r²SCAN gives aluminum orthoniobate (111) in No. 60 a surface energy of 1.20 J/m2. derived from HSE06, and from the study of a defect (r2SCAN, against HSE06's band edges) gives the H interstitial in Na3B5O8S in No. 14 a formation energy of H⁺ at hydrogen's donor level of 1.69 eV. r²SCAN gives Pt6BaB4 in No. 164 a share of the equilibrium shape on {0001} of 5.5 %. r²SCAN gives chalcopyrite LiInS2 in I-42d a net moment of 0.00 μB/atom. r²SCAN gives CuSi35C36 in P3m1 a shear modulus of 191 GPa and a Young's modulus of 447 GPa. RPBE predicts that Rh7Ru5 (041) in No. 65 has a work function of 4.62 eV. r²SCAN predicts that ordered Sr0.25Ca0.75O in No. 221 has a density of 3.83 g/cm³, an energy above competing phases of 45 meV/atom and a cohesive energy of 5.54 eV/atom. r²SCAN gives the N interstitial in Ta2AlO6 in No. 136 a binding energy of one added N atom of -0.64 eV, a volume that one added N atom takes up of -4.6 Å³ and a change of the cell's net moment with one N atom added of 3 μB. r²SCAN predicts that Sn5Ni6Sc3 in No. 71 has a density of 7.59 g/cm³, an energy above competing phases of 67 meV/atom, a cohesive energy of 4.47 eV/atom and a states at Fermi level of 0.79 per eV per atom. an optimally tuned hybrid with spin-orbit coupling gives InAl4Sb5 in Imm2 a calculated band gap of 1.52 eV. r2SCAN+rVV10 gives Sn4Ti7 in No. 166 a bulk modulus of 108 GPa. r²SCAN gives InCaN in No. 129 a bulk modulus of 77 GPa. r²SCAN gives ZnTeO4 in No. 65 a volume of 11.3 Å³/atom. r²SCAN predicts that Y4BiS2 in Cmcm has an energy of formation of -1.63 eV/atom. r²SCAN gives Pb2Cu2Ca3As4 (0001) in No. 164 an ionization energy of 2.89 eV. r²SCAN gives a neutral vacant Se site in wurtz-stannite MgCu2SiSe4 a change of the net moment by a vacancy of 0.00 μB. HSE06 with spin-orbit coupling where it matters, over all directions predicts that tetragonal zircon bismuth vanadium tetraoxide has a mean electron mass of 1.37 m_e. r2SCAN+U predicts that HfNiF6 in No. 148 has a largest atomic moment of 1.77 μB, a magnetisation of 0.00 T and a lead of parallel spins over the best other order of -1 meV per magnetic atom. r²SCAN predicts that tapiolite-(Mn) (manganese(II) tantalate) has a bulk modulus of 194 GPa. PBEsol gives Hf4ScN5 in No. 166 an energy of formation of -1.95 eV/atom. r2SCAN+rVV10 predicts that InHgCuTe3 (100) in No. 8 has a surface energy of 0.44 J/m2. r2SCAN+rVV10 predicts that BiIn2Se (001) in No. 141 has a surface energy of 0.41 J/m2. HSE06 gives SrRb4Cl6 in No. 167 a calculated least direct gap of 6.40 eV. r²SCAN predicts that Ta11Li60AsO60 in No. 12 has a net moment of 0.00 μB/atom. r²SCAN predicts that the (0001) surface of Sc4TiN4 in R-3m has a work function of 4.64 eV. r2SCAN+rVV10 predicts that InLiSiSe4 in No. 82 has a volume of 25.0 Å³/atom. r2SCAN+rVV10 gives pyrochlore Pt2Nd2O7 (remark: 4f moments left out) a net moment of 0.00 μB/atom. r²SCAN predicts that ordered HgSe0.25S0.75 (110) in No. 31 has an ionization energy of 5.61 eV. PBEsol predicts that MgZr3O in Cmcm has a shear modulus of 64 GPa and a Young's modulus of 160 GPa. r2SCAN+rVV10 predicts that AgPdHf4 in No. 123 has a bulk modulus of 136 GPa. r²SCAN predicts that AlAu4Cu5 (01-1) in No. 2 has a work function of 4.67 eV. HSE06 predicts that GaSnO3 in P-31m has a calculated band gap of 2.87 eV.